DFT results

formula, symmetry, method, remark, ΔH_mix relative to Hf2SnS6 (C2/m) and Hf2TiS6 (C2/m) [meV atom⁻¹]
Hf4TiSnS12, P-1, HSE06, doubtful: it includes the strain energy of another functional's geometry, 10.96